We ran DFT (PBEsol) on InGaCl₆ (C2) (remark: doubtful: it includes the strain energy of another functional's geometry) and found that its formation energy is -1.21 eV atom⁻¹.
When Mg₂Ni₁₀As₃P (C2) ((010) plane strained biaxially by -1.5%) is calculated with HSEsol, the volume is 12.4 Å3/atom.
We ran DFT-LDA on TaPd (Pm-3m) (remark: without LO-TO splitting) and found that its ω_max(Γ) is 103 cm⁻¹.
We ran optB88-vdW on VCo₂ (Immm) and found that its D(E) averaged from about 0.2 eV below to about 0.2 eV above EF is 1.452 states/eV per atom, its average band velocity magnitude at EF is 2.360 10⁵ m/s, its electron spin polarization in an energy window around EF is -34.34 % and its highest spin magnetic moment among all atomic sites is 0.661 Bohr magnetons.